Simulation summary

formula	symmetry	case	functional	remark	isotropic hyperfine constant a(²⁹Si) [MHz]	anisotropic part b of the silicon-29 hyperfine interaction (where A∥ = a + 2b) [MHz]
beta-Si3N4	P63/m	interstitial Ag, charge -2, spin 1/2, about Cs symmetry, nucleus: Si with 4 N at 1.69 to 1.75 Å, 3.2 Å from the atom with the most spin, mean of 2 alike	DD-PBE0 on HSE06 geometries	this charge is never the stable one; the isotropic part lacks core polarization	-33.3	-1.97
4H-silicon carbide	-	complex of Ti at the Si position and S at the C position, 4H polytype, charge +1, spin 1/2, on the quasi-cubic site of C and the quasi-cubic site of Si, about Cs symmetry, nucleus: Si with 3 C at 1.84 to 1.85 Å and 1 S at 2.17 Å, 3.78 Å from the atom with the most spin, mean of 2 alike	PBEsol on HSE06 geometries	not fully relaxed; the isotropic part lacks core polarization	-21.0	-1.66
diamond cubic silicon	Fd-3m	complex of substitutional Te and substitutional Ga, charge 0, spin 1/2, about C3v symmetry, nucleus: Si with 4 Si at 2.36 Å, 4.48 Å from the atom with the most spin, mean of 3 alike, the higher in isotropic coupling's size of 2 such	PBEsol on HSE06 geometries	the cell is far too small for this state; sensitive to the k-mesh; the isotropic part lacks core polarization	-24.8	0.05
disilicon dinitride oxide	Cmc21	Ni at the Si position, charge -2, spin 1, about C1 symmetry, nucleus: Si with 1 O at 1.64 Å and 3 N at 1.65 to 1.76 Å, 3.16 Å from the atom with the most spin	HSE06	the isotropic part lacks core polarization	2.15	0.35
alpha-quartz silica	P3221	complex of Zr at the Si position and Al at the Si position, charge 0, spin 1/2, about C1 symmetry, nucleus: Si with 4 O at 1.60 to 1.62 Å, 5.45 Å from the atom with the most spin	HSE06	HSE06, which gave the structure, may spread the hole too far; the isotropic part lacks core polarization	0.61	-0.21